DFT results

formula	space group	functional	lowest optical phonon at the zone centre (negative if imaginary) [cm⁻¹]
TiWIrAl3	Amm2	DFT-PBEsol	116.4